Cd2GeSiP4 (space group I-4) / DFT-r2SCAN / lattice parameter a: 5.728 Å / lattice constant c: 10.65 Å / calculated density: 4.271 g/cm³ / mean nearest-neighbor separation: 2.344 Å / mean interatomic distance between phosphorus and its 4 nearest neighbouring atoms: 2.431 Å
tetragonal Ag2 In1 Mg3 (space group P4/mmm) / SG4 / heat of formation: -0.19 eV/atom
RbLi2Bi (space group Fm-3m) / r²SCAN+D3(BJ) / hole conductivity effective mass (directional harmonic mean): 0.192 m_e
orthorhombic K1 N1 O2 (space group Amm2) / PBEsol+D3 / heat of formation: -1.05 eV/atom [lab value: K1 N1 O2 (phase not stated): formation enthalpy -88.5 kcal/mol (298 K)]